First-principles data

Within VASP (PBEsol with hybrid band edges), Mg-doped (10^16 cm⁻³) GaN alloyed with 25% AlN and grown at 1050 °C with an anion share of 1 is found to have an acceptor level of 0.702 eV.

Cu2O grown in a hydrogen ambient (10^0 bar, 990 °C, anion share 0.45) with Li at a doping level of 10^19.6 cm⁻³ and given a post-growth anneal at 900 °C was studied in HSE06 with PBEsol spin-orbit and vibrational shifts (remark: hydrogen from H2 or its compound with the anion, whichever gives it the lower chemical potential), where its acceptor level equals 0.145 eV.

Within VASP (PBEsol), GaN:Mg (N_Mg = 10^15.5 cm⁻³, T_growth = 1150 °C, anion share = 0.8) is found to have an acceptor level of 0.218 eV.

Within VASP (PBEsol with hybrid band edges), sodium-doped ZnO with a dopant concentration of 10^18 cm⁻³, grown at 1000 °C with anion share 1 and a hydrogen partial pressure of 10^0 bar (remark: hydrogen from H2 or its compound with the anion, whichever gives it the lower chemical potential) is found to have an acceptor level of 0.579 eV.

Within HSE (25% exact exchange in Si, 33% in Ge), Si, doped with 10^20 cm⁻³ B, grown at 1200 °C is found to have an acceptor level of 0.0283 eV.

GaAs:Mg (N_Mg = 10^20.58 cm⁻³, T_growth = 900 °C, anion share = 0.6) was studied in our DFT code (r²SCAN), where its acceptor level equals 0.0208 eV and its log10 of the solubility per cm³ equals 19.71.

CuGaSe2 doped to 10^15 cm⁻³ with zinc and prepared at a growth temperature of 850 °C, a copper share of 1 and an anion share of 1 was studied in VASP (PBEsol with hybrid band edges), where its acceptor level equals 0.0408 eV, its log10 of the compensating charge per cm³ equals 20.37 and its supersaturation equals -1.55 eV.

WSe2:Ta (N_Ta = 10^19.7 cm⁻³, T_growth = 1100 °C, anion share = 0.3) was studied in HSE06 with charged-cell correction, where its acceptor level equals 0.151 eV.

Within HSE06 with charged-cell correction, 4H-SiC, doped with 10^19.4 cm⁻³ Ga, grown at 1200 °C with anion share 1 is found to have an acceptor level of 0.312 eV.

cubic BN doped with beryllium to a concentration of 10^19.4 cm⁻³ and grown at 1700 °C and anion share 1 was studied in VASP (PBEsol), where its acceptor level equals 0.174 eV.

SnO2:N (N_N = 10^17 cm⁻³, T_growth = 900 °C, anion share = 1) was studied in VASP (PBEsol), where its acceptor level equals 1.06 eV.

Within HSE06 with charged-cell correction, Al-doped 4H-SiC (10^20.35 cm⁻³) grown at 2000 °C with an anion share of 1 is found to have an acceptor level of 0.213 eV.

Within HSE06 defect energies, InSe:Cd (N_Cd = 10^17.5 cm⁻³, T_growth = 600 °C, anion share = 0.6) is found to have an acceptor level of 0.137 eV.

GeO2 doped to 10^16.3 atoms/cm³ with aluminum and to 10^16 atoms/cm³ with bismuth (grown at 600 °C, anion share 1) was studied in VASP (PBEsol), where its acceptor level equals 0.112 eV.

WS2:Nb (N_Nb = 10^20.7 cm⁻³, T_growth = 1100 °C, anion share = 0.8) was studied in HSE06 with charged-cell correction, where its acceptor level equals 0.177 eV.

cubic GaN, doped with 10^15.2 cm⁻³ Zn, grown at 1250 °C with anion share 1 and 10^0 bar of hydrogen, annealed at 1250 °C was studied in VASP (PBEsol) (remark: hydrogen from H2 or its compound with the anion, whichever gives it the lower chemical potential), where its acceptor level equals 0.179 eV.